Crystal  Space group  Case  Functional  Remark  Surface energy [J/m2]
YMoN3  P21/m  (110) surface, 8.9 Å film  r2SCAN+rVV10  -  1.1
tetragonal Rh$_{5}$InAl$_{4}$  P4/mmm  (110) face, 8.4 Å film  DFT-HSE06  doubtful: it includes the strain energy of another functional's geometry  2.0
NbMnCoGa  F-43m  (110) surface, 6.2 Å film  MACE-MPA-0 (machine-learned potential)  -  1.7
tetragonal Hf$_{2}$Rh$_{2}$In  P4/mbm  (101) face, 10.3 Å film  DFT-r2SCAN  -  1.9
orthorhombic Ca$_{2}$MgNi$_{2}$  Immm  (100) face, 8.3 Å film  vdW-DF-cx  doubtful: it includes the strain energy of another functional's geometry  1.1
CsSnF2Br  Cm  (010) surface, 3.6 Å film  DFT-HSE06  doubtful: it includes the strain energy of another functional's geometry  0.1
trigonal Li$_{6}$NCl$_{3}$  P$\bar{3}$m1  (11$\bar{2}$0) face, 3.6 Å film  DFT-r2SCAN  -  0.4
tetragonal CoPtNi$_{2}$  I4/mmm  (100) face, 9.0 Å film  DFT-PBEsol  -  2.6
Mg3BN3  P4/mmm  (110) surface, 10.9 Å film  DFT-r2SCAN  -  0.8
MgY2Au  P4/mmm  (110) surface, 10.4 Å film  AM05  doubtful: it includes the strain energy of another functional's geometry  1.2
NbTi2C3  P-3m1  (10-10) surface, 5.3 Å film  DFT-r2SCAN  -  3.8
trigonal HfZrCSb  P$\bar{3}$m1  (11$\bar{2}$0) face, 6.8 Å film  DFT-r2SCAN  -  1.7
hexagonal WRu$_{5}$  P$\bar{6}$2m  (10$\bar{1}$0) face, 8.2 Å film  HSE12s  doubtful: it includes the strain energy of another functional's geometry  3.6
rhombohedral Mn$_{2}$Fe$_{4}$Co  R3m  (11$\bar{2}$0) face, 6.1 Å film  DFT-PBEsol  doubtful  3.2
trigonal TaNi$_{2}$P$_{2}$  P$\bar{3}$m1  (10$\bar{1}$1) face, 13.8 Å film  PET-OMat-S (machine-learned potential)  -  0.8
MgSc2Au2  P4/mbm  (100) surface, 15.3 Å film  MS-B86bl  doubtful: it includes the strain energy of another functional's geometry  1.5
monoclinic Ca$_{2}$Pd$_{6}$Sb  C2/m  (100) face, 4.7 Å film  DFT-PBEsol  -  1.3
orthorhombic B$_{2}$NP  Pmn2$_{1}$  (100) face, 12.9 Å film  MS0  doubtful: it includes the strain energy of another functional's geometry  -0.1
trigonal tin ditelluride (SnTe$_{2}$)  P$\bar{3}$m1  (0001) face, 11.3 Å film  rev-vdW-DF2  -  0.3
Ca3YHf2As6  C2/m  (010) surface, 5.9 Å film  r2SCAN+SOC  doubtful: it includes the strain energy of another functional's geometry  1.3
monoclinic La$_{2}$ZnSi  P2$_{1}$/m  (010) face, 6.2 Å film  vdW-DF3-opt1  doubtful: it includes the strain energy of another functional's geometry  1.1
monoclinic SrOsO$_{3}$  C2/m  (001) face, 16.4 Å film  DFT-PBEsol  -  1.0
rhombohedral Nb$_{7}$Fe$_{6}$  R$\bar{3}$m  (10$\bar{1}$1) face, 8.4 Å film  DFT-PBEsol  -  3.1
Pb2SeTe  P2/m  (110) surface, 11.5 Å film  revTPSS  doubtful: it includes the strain energy of another functional's geometry  0.4